Computed values

Compound & Symmetry & Method & Enthalpy of formation [eV atom⁻¹] \\
\hline
monoclinic ordered In$_{0.375}$Ga$_{0.5}$Al$_{0.125}$P & Pm & DFT-PBE & -0.37 \\